According to rev-vdW-DF2//r2SCAN+rVV10, an inhibitor layer of aniline (bound by aniline → C6H6N* + H*, opening a bond of the surface) on dimerized Si(100)-(2×1) slab bearing one NH$_{2}$ per dimer along one side of the row and one H per dimer along the other (supercell area of 1.18 nm²) (remark: r2SCAN+rVV10 missed its lab check on layers' densities and losses; this layer may not form) has a differential adsorption reaction energy per molecule, 0 → 0.8 molecules/nm² (negative = exothermic) of -0.64 eV, a differential adsorption reaction energy per molecule, 0.8 → 1.7 molecules/nm² (negative = exothermic) of -0.79 eV, a differential adsorption reaction energy per molecule, 1.7 → 2.5 molecules/nm² (negative = exothermic) of -0.49 eV and a differential adsorption reaction energy per molecule, 2.5 → 3.4 molecules/nm² (negative = exothermic) of 0.17 eV.

At the TASK on r2SCAN geometries level, W-doped In$_{2}$O$_{3}$ (Ia-3, 9.5×10²⁰ cm⁻³, 3.12% of In sites substituted) (dopants: neutral and periodic, site neighbors: 6 O, lattice: undoped r2SCAN, site symmetry: 2, SOC: off) (remark: the same calculation in HSE06 missed its lab check; another form is close in energy, and other methods may prefer it) shows a calculated ΔE$_{g}$ on doping (host-like band edges) of 0.028 eV.

According to r2SCAN with semicore states, an In atom (bonded to 6 O at 2.08 to 2.31 Å) in low-density a-InGaZnO$_{4}$ model with ρ = 4.75 g·cm⁻³ (defect-free, melt-quenched sample 7) (remark: such values missed their lab check, which had only other elements; a learned potential made the glass) has a ¹¹⁵In NQCC (C_Q) of 152 MHz.

According to HISS, near-interfacial V_O defect containing 2 added F atoms, a-HfO$_{2}$ on a-InGaZn$_{4}$O$_{7}$ (1.8 Å into the a-InGaZn$_{4}$O$_{7}$ from interface 1) (remark: one site in one model; a lower structure may be missing; not checked against measurements) has a reaction energy for defect passivation using F$_{2}$ molecules as source or sink of atoms, Fermi level at the middle of the amorphous InGaZn$_{4}$O$_{7}$ band gap (exothermic negative) of -4.22 eV and a passivation energy by reaction with 2 HF molecules and release of H$_{2}$, negative if exothermic, Fermi level at midgap of amorphous InGaZn$_{4}$O$_{7}$ of 1.86 eV.

According to PBEsol, the band of the rock of CH3 bonded to N (mixed with the antisymmetric deformation of CH3 bonded to N; the 2nd highest in wavenumber of 5 such; one mode per cell) at the reacting site after the step O-H* + SiMe2(NMe2)2 → O-SiMe(NMe2)2* + CH4 on α-cristobalite SiO$_{2}$(101) slab bearing 4.9 single silanols (≡Si-OH) per square nanometer of surface (simulation cell of 1.6 nm²) (remark: such values missed their lab check in r2SCAN+rVV10; the product may have lower forms) has a harmonic frequency ω of 1236 cm^-1.

At the scalar-relativistic ωB97M-V level, a free pair of neutral tantalum atoms (lowest electronic state found, classical scattering, repulsive part of the potential, vs. center-of-mass energy) (remark: not checked against measurements) shows a momentum-transfer cross section at 100 eV of 4.93 Å², a momentum-transfer cross section at 300 eV of 3.39 Å², a momentum-transfer cross section at 1000 eV of 2.08 Å² and a momentum-transfer cross section at 3000 eV of 1.25 Å².

According to LDA, a coherent, periodic (111) multilayer of perovskite-phase SrTiO$_{3}$ and CaHfO$_{3}$ (2 and 2 cation planes in turn, stress-free, space group R3, pseudocubic axes a ≤ b ≤ c) (remark: not checked against measurements) has a unit-cell edge length a of 3.922 angstrom, a b lattice parameter of 3.922 angstrom, a c of 3.922 angstrom, a volume per formula unit of 60.32 Å³, an average bond angle at anions shared by neighboring octahedra of 156.2 deg and a greatest deviation of any interaxial angle from 90° of 0.6 deg.

At the CCSD(T)//ωB97X-D3(BJ) level, dissociative electron attachment to gas-phase AlH(AsH$_{3}$) producing AlH⁻ and AsH$_{3}$ (remark: not checked against measurements; the neutral has a lower form) shows an E$_{th}$ (thermochemical, 0 K) of -0.06 eV.

At the ωB97X-D3(BJ) level, the reactant complex of the gas-phase reaction HfCpCl3 + SiF(OH)(OSiH3)2 → Hf(OSiF(OSiH3)2)Cl3 + CpH (singlet; second reactant: a molecular model of a silanol beside a fluoride; surface modeled: silica) shows a r_H–C (bond formed during the reaction) of 3.41 angstrom and a H–C Mayer BO (bond made in the reaction) of 0.00.

According to CCSD(T)//ωB97X-D3(BJ), the gas-phase dissociative electron attachment e⁻ + MgCl(SMe) → MgCl + SMe⁻ (remark: not checked against measurements) has an E$_{th}$ (thermochemical, 0 K) of 1.40 eV.

At the transition-state theory on rev-vdW-DF2//r2SCAN+rVV10 level, the reaction Mo(CO)6 → Mo(CO)5* + CO* at a full inhibitor layer of 1-octanethiol (bound by OctSH → C8H17S* + ½ H2; 5.9 per nm²), less one molecule per cell, on bare Mo(110) (1.54 nm² cell, gas at 10 Pa) (remark: not checked against measurements; from a constrained structure, not a true saddle; the final products' energy is unknown; the reference layer relaxed to a lower form; the top may be a constrained point on the way into the layer; with estimated vibrations) shows a log10 of net reaction events per site per second at 150 °C, disregarding competing reactions of -48.9, a log10 of net reaction events per site per second at 250 °C, disregarding competing reactions of -39.7 and a log10 of net reaction events per site per second at 350 °C, disregarding competing reactions of -33.4.

According to B3LYP-D4/C-PCM with 12 explicit outer waters, [Ru(C$_{3}$H$_{2}$O$_{4}$)$_{2}$(H$_{2}$O)$_{2}$]- in aqueous media (octahedral, doublet, ligand bound by 4 carboxyl O; ligand, in any protonation state: malonate) has an avg. d(Ru–O_carboxyl) of 2.031 angstrom, a mean Ru–O(aqua) distance of 2.072 angstrom, a number of solute–H···OH₂ hydrogen bonds to the outer waters of 4 and a no. of H-bonds accepted from outer H₂O of 7.

According to LAK + Boltzmann transport with a constant mean free path, Zn$_{2}$Lu (Imma, #74) (r2SCAN-optimized geometry with lattice parameters a < b < c) (remark: the same calculation in r2SCAN missed its lab check) has an ordinary R$_{H}$ (B ∥ a, B → 0, 295 K) of -1.94 ×10⁻¹⁰ m³/C, an ordinary R$_{H}$ at 295 K (H ∥ b, low-field limit, negative if electron-like) of 3.68 ×10⁻¹⁰ m³/C, a normal Hall coefficient at 295 K in a weak magnetic field parallel to c (negative for n-type conduction) of 1.76 ×10⁻¹⁰ m³/C and a direction-averaged ordinary low-field Hall coefficient R$_{H}$ at 295 K (negative for electrons) of 1.17 ×10⁻¹⁰ m³/C.

According to ωB97M-V//r2SCAN+rVV10, GaCl$_{3}$ on fluorinated α-Al$_{2}$O$_{3}$(0001) with 15.3 bridging F/nm² (molecularly adsorbed at 0.73 per nm²) (remark: not checked against measurements; counts from the monomer, though the vapour can be largely dimers) has an electronic adsorption energy ΔE$_{ads}$, exothermic negative of -0.42 eV.

At the rev-vdW-DF2 level, the elementary step *PF → *F + *P on Co(0001) shows a length of the breaking F-P bond in the transition state of 2.19 angstrom, a magnitude of the TS imaginary frequency with the slab atoms held fixed of 191 cm^-1, a net Bader charge of the adsorbate at the transition state of -0.54 e and a ZPE correction to the forward barrier of -0.04 eV.

At the r2SCAN+rVV10 level, butanal adsorbed on TiN(111) with θ(O) = 1 at the next N sites and θ(H) = 1/3 on top of the O (supercell area of 0.93 nm²) shows a Δμ per cell on adsorption (positive for positive end outward) of 0.10 e Å, a work function change upon adsorption of -0.20 eV, a zero-point energy (ZPE) contribution to the adsorption energy of 0.05 eV and a harmonic adsorption entropy at 250 °C and 1 bar of -175 J/(mol K).

At the DD-RSH-CAM level, a substitutional Cl impurity at the O site in periclase (magnesium oxide) shows a nearest-neighbour Cl–Mg distance, charge state +1 of 2.32 angstrom and a magnitude of the Cl displacement from its lattice site for defect charge +1 of 0.00 angstrom.

At the rev-vdW-DF2 level, an ordered monolayer of the carboxylic acid C13H10O2 (R-COOH → RCOO* + H*, R = biphenyl-4-yl, H* on a surface anion) on unmodified HfO$_{2}$(-111) in the monoclinic phase (molecular coverage 4.58 nm⁻², 2 per periodic cell) (remark: not checked against measurements) shows a per-molecule reaction energy ΔE$_{r}$ (from the uncoated surface and gaseous reactant, ΔE$_{r}$ < 0 favorable) of -2.71 eV and an area-normalized reaction energy with respect to the uncoated substrate and the vapor (negative values favorable) of -12.4 eV/nm².

According to HSE06 ΔSCF on r2SCAN geometries, a substitutional N impurity at the O site in tetragonal germania (charge -1, atom: O with 3 Ge at 1.85 to 1.91 Å, 2.5 Å from the defect) (remark: such values missed their lab check) has a ΔBE(O 1s) vs. defect-free bulk of -0.76 eV.

According to DD-RSH-CAM, a substitutional As impurity at the Nb site in ferroelectric lithium niobate (R3c, #161) has a lowest value of q among the stable charge states of -2 e.

At the r2SCAN on HSE06 geometries level, the complex formed by interstitial O and interstitial O in beta-silicon nitride (charge -1, spin 1/2, about C1 symmetry, nucleus: O with 2 Si at 1.64 to 1.69 Å, part of the defect, 2.24 Å from the atom with the most spin) (remark: in a test radical the isotropic part was over 25% off the all-electron value) shows an isotropic part of the ¹⁷O hyperfine tensor of -34.0 MHz and an axial component of the ¹⁷O hyperfine tensor, (A∥ − A$_{iso}$)/2 of -16.1 MHz.

According to rev-vdW-DF2, the reaction CuCl* + Al* → AlCl* + Cu* on Cu(111) (remark: this method puts whole depositions too far uphill) has an energy of reaction with all species adsorbed separately of -0.81 eV.

At the harmonic transition-state theory on r2SCAN+rVV10//rev-vdW-DF2 level, the reaction AlH2(dmap)* → AlH(dmap)* + H* on Al/Ni-terminated NiAl(110) (dmap: 1-dimethylamino-2-propoxide) (remark: the same calculation in rev-vdW-DF2 missed its lab check on barriers) shows a log10 of the forward rate coefficient in s⁻¹ at 200 °C of 13.0, a log10 of the forward rate coefficient in s⁻¹ at 300 °C of 13.1, a log10 of the forward rate coefficient in s⁻¹ at 400 °C of 13.1, a log₁₀(k_−1/s⁻¹), reverse step, per site with θ = 1 for each reacting adsorbate, T = 300 °C of 10.7 and a log10 γ at 300 °C, γ = reaction probability per gas-surface collision of 0.0.

According to r2SCAN, the metal atom (of those within 4 Å) whose 1s level changes most at an O vacancy (charge +2) in amorphous In-Ga-Zn oxide (In:Ga:Zn = 2:1:3) (remark: such values missed their lab check; a learned potential made the glass; some sites include a lasting rearrangement of the glass) has an absolute ⁶⁷Zn C_Q (mean of 4 sites where that metal is Zn) of 35.4 MHz, a 4-site minimum of the magnitude of C_Q = eQV_zz/h for Zn-67 where the atom in question is Zn of 17.1 MHz, an upper end of the range of ⁶⁷Zn C_Q magnitudes across 4 sites occupied by zinc of 55.6 MHz and a SD (1σ) of abs(C_Q) for ⁶⁷Zn over 4 Zn sites of 15.8 MHz.

At the HSE06-D3(BJ)//r2SCAN+rVV10 level, the reaction Si2H6(g) → Si2H5* + H* (dissociative adsorption) at the two atoms of one dimer (bare Si and bare Si) on Si$_{0.5}$Ge$_{0.5}$ (001) 2x1, clean, fully strained to Si, in-plane strain −2.0% (surface supercell of 2.36 nm²) (remark: r2SCAN+rVV10 missed its lab check on barriers; one random arrangement of the alloy) shows an activation energy from the adsorbed state of 0.19 eV, an energy of the transition state above the separated reactants of -0.58 eV, a reverse activation energy of 2.11 eV and an energetic span of the reaction path (largest rise from any state to a later one) of 0.19 eV.

At the HSE06 + Boltzmann transport with a constant mean free path level, Ag$_{2}$Ca (Imma, #74) (r2SCAN-optimized geometry with lattice parameters a < b < c) (remark: the same calculation in r2SCAN missed its lab check) shows a Hall carrier density at 295 K from the absolute value of the average Hall coefficient of 1.56 ×10²² cm⁻³ and a Hall-effect mobility at 295 K per nm of carrier mean free path of 2.71 cm2/V·s.

At the a collision-limit estimate on r2SCAN-D4//PBE0-D3(BJ) level, the gas-phase reaction Si(SiMe3)(OMe)3 → Si(OMe)3 + SiMe3 (remark: not checked against measurements) shows an upper bound on log10(k∞/s⁻¹) at 200 °C of -15.2, an upper bound on log10(k∞/s⁻¹) at 300 °C of -9.2 and an upper bound on log10(k∞/s⁻¹) at 400 °C of -4.9.

At the transition-state theory on rev-vdW-DF2//r2SCAN+rVV10 (no better than guessing on published processes) level, the initial uptake of bis(ethylcyclopentadienyl)ruthenium after the inhibitor acetylacetone (enol) (100 Pa; a full layer wherever it stays) on pristine TiN(100) compared to amorphous Si$_{3}$N$_{4}$ bearing NH$_{2}$ (4.3 nm⁻²) and NH (4.3 nm⁻²) (P$_{prec}$ = 10 Pa) (remark: this method missed its lab check on sticking probabilities; first steps on ideal surfaces, not a film's selectivity; one patch of a glass that a learned potential made; the slab has a lower form; this approach missed its lab check on selectivity; uptake on Si3N4 is rough; uptake on TiN(100) is rough) shows a decades of uptake selectivity, TiN(100) over Si$_{3}$N$_{4}$, at 150 °C of -70.0, a decades of uptake selectivity, TiN(100) over Si$_{3}$N$_{4}$, at 250 °C of -56.6 and a decades of uptake selectivity, TiN(100) over Si$_{3}$N$_{4}$, at 350 °C of -47.4.

According to optB88-vdW//rev-vdW-DF2, BN(C(CH$_{3}$)(NCH$_{3}$))(CH$_{3}$) on Ru(0001) (remark: the same calculation in rev-vdW-DF2 missed its lab check) has a formation energy w.r.t. BH$_{3}$(g) + NH$_{3}$(g) + CH$_{4}$(g) + H$_{2}$(g) of 0.77 eV.

At the LAK on r2SCAN geometries level, an H atom (neighbours In at 1.80 Å (which has 4 O), In at 1.99 Å (5 O); nearest O at 2.45 and 2.56 Å) at an O vacancy holding one H (charge -1; as H on metal; the missing O was bonded to 4 In; nearest metals In at 2.2 Å, In at 2.4 Å, In at 2.5 Å, In at 2.6 Å and In at 2.6 Å) in amorphous indium gallium zinc oxide with an atomic ratio of In:Ga:Zn = 10:1:1 (remark: such values missed their lab check, which had only other elements; a learned potential made the glass; it may ionize in a larger cell; metals trap two of the electrons, and in HSE06 such forms are almost never as stable as charge +1) shows a NQCC C_Q for ²H of 0.065 MHz and an EFG asymmetry parameter η of 0.28.

According to scalar-relativistic LDA, an isolated pair of neutral Rb and Ru atoms (lowest electronic state found, relative to the separate atoms) (remark: not checked against measurements) has an interaction potential at an internuclear distance of 2.2 Å of -1.132 eV, an interaction potential at an internuclear distance of 2.4 Å of -1.397 eV and an interaction potential at an internuclear distance of 2.6 Å of -1.493 eV.

At the TASK on r2SCAN geometries level, As-substituted 4H-SiC (P63mc, dopant concentration 7.6×10²⁰ cm⁻³, 1.56% of C positions) (periodic neutral impurity centers of 3m symmetry, hexagonal site with a first shell of 4 Si, pristine r2SCAN lattice vectors, non-SOC calculation) (remark: not checked against measurements; another form is close in energy, and other methods may prefer it) shows a rigid-band Fermi level above the CBM of the pristine host at the same electron density of 0.336 eV and a D(E$_{F}$) for rigid bands of the pure host at matched electron density of 5.2e+21 per eV per cm³.